According to rev-vdW-DF2, Al(N(CH3)2)2Cp adsorbed on Al-terminated D023-ZrAl3(110) (remark: this method missed its lab check) has a formation energy relative to gas-phase Al(N(CH3)2)2Cp of -3.08 eV and a formation energy (reference phases: Al(s), CH4(g), NH3(g), H2(g)) of 6.15 eV.

According to RPBE//r²SCAN+rVV10, the ligand transfer F* + In(CH3)3 → CH3* + InF(CH3)2, which hands CH3 to a top Al atom (originally bonded to 4 F and 2 O) on glassy AlOF (simulation cell with a 1.39 nm² cross-section parallel to the surface) (remark: not checked against measurements; one site of one small amorphous model; the starting site has a lower form) has an energy of adsorption before the reaction step (negative if bound) of -0.36 eV, an energy change of reaction, separated reactants to products after desorption of 1.18 eV, a ΔE from separated reactants to adsorbed products, prior to desorption of 1.00 eV and a desorption energy (E_des) of the gas-phase product of 0.18 eV.

At the HSE level, an In–vacancy defect pair (InGa–VN) in hexagonal GaN (charge 0, spin 1/2, about Cs symmetry, nucleus: N with 4 Ga at 1.93 to 1.96 Å, 3.85 Å from the atom with the most spin, mean of 2 alike) shows an a_iso(¹⁴N) of 12.1 MHz, a dipolar hyperfine coupling T of ¹⁴N (A∥ = A_iso + 2T) of 0.95 MHz, a ¹⁴N quadrupole coupling constant e²qQ/h of 0.41 MHz, an electric field gradient asymmetry parameter of 0.59, a site spin magnetisation (Voronoi-cell integration) of 0.022 electrons and a PAW-sphere s spin population of the atom of 0.004 electrons.

According to HSE06-D3(BJ)//r²SCAN+rVV10, the ligand transfer F* + B(OCH3)3 → OCH3* + BF(OCH3)2, which hands OCH3 to a top Hf atom (originally bonded to 5 F and 3 O) on surface-fluorinated monoclinic HfO2(-111) (F coverage: 18.3 atoms/nm²) (simulation cell with a 1.31 nm² cross-section parallel to the surface) (remark: r2SCAN+rVV10 missed its lab check on barriers; a higher saddle may lie on the way; other bonds change too; the barrier may be largely the molecule's release from another site; the starting site has a lower form; the surface is metastable, as it has a lower form) has a reverse activation barrier relative to the adsorbed products of 0.48 eV.